Computed values

tetragonal BaAgSeF [#129], Ag vacancy (VAg), growth conditions most conducive to defect formation by r²SCAN with HSE06 band edges => formation energy in the 0 charge state with the Fermi level at the valence band maximum 0.88 eV, formation energy in the -1 charge state with the Fermi level at the valence band maximum 0.95 eV
Ge3SeS2 [P2_1/m], terbium dopant on a germanium site, site 2e at 0.12 0.25 0.15 by r²SCAN+rVV10 with HSE06 band edges (remark: 4f levels left out) => (+/-) charge transition level above the VBM 0.76 eV, (+/-) charge transition level below the CBM 0.14 eV
luzonite-type In₀.₇₅Ga₀.₂₅As [#215] by r²SCAN+rVV10 => average volume per atom 26.6 Å³/atom
rhombohedral potassium ytterbium sulfide KYbS₂ [#166], (0001)-oriented surface, terminated by half a plane of K over S by r²SCAN => m_loc of the uppermost Yb sites 0.75 μB
α-germanium telluride [#160], Ge self-interstitial (Geᵢ) by r²SCAN+rVV10 with HSE06 band edges => zero-phonon line for electron capture in charge state +2 0.44 eV, relaxation energy for electron capture in charge state +2 0.17 eV, mean phonon energy E_ph for capture of an electron by the +2 charge state 11 meV, HR factor S, lower limit (e⁻ capture, charge state +2) 14.8, classical ΔE_b for nonradiative electron capture at charge +2 0.11 eV, peak photon energy emitted if electron capture by the +2 charge state is radiative 0.28 eV
tetragonal ZnBeGe₂N₄ [#82], (110)-oriented surface, terminated by N over BeGe and, on the other side, terminated by ZnGeN₂ over N by r²SCAN => mean surface excess energy per unit area 2.06 J/m2, height of occupied surface states above the valence-band maximum (VBM) 0.28 eV, energy of the lowest unoccupied surface state below the CBM 0.42 eV, average tensile surface stress (τ_11 + τ_22)/2 -0.2 N/m
monoclinic barium rhodium silicide BaRh₂Si₉ [#15], Rh vacancy (VRh), 4e site (0, 0.57, 0.25) by r²SCAN with HSE06 band edges (remark: further charges may be stable) => (0/-) charge transition level above the VBM 0.34 eV, (0/-) charge transition level below the CBM 0.00 eV
cubic ordered Ga₀.₇₅Al₀.₂₅P [#215], Mg dopant on an Al site (MgAl), growth conditions most conducive to defect formation by r²SCAN with HSE06 band edges => formation energy in the 0 charge state with the Fermi level at the valence band maximum 1.63 eV, formation energy in the -1 charge state with the Fermi level at the valence band maximum 1.70 eV